Li2CdSiS2Se2 in Cc, no. 9, (001) biaxial strain, ε = +1.5% by DFT-r2SCAN -> effective mass of electrons 0.25 m_e
SrSnP2O8 in C2/m, no. 12 by vdW-DF -> effective mass of electrons 0.71 m_e
zinc aluminum selenide (ZnAl2Se4) in R-3m, no. 166 by r²SCAN+D3(BJ) -> effective mass of electrons 0.38 m_e
Ga3AlN4 in P3m1, no. 156 by DFT (LDA) -> effective mass of electrons 0.22 m_e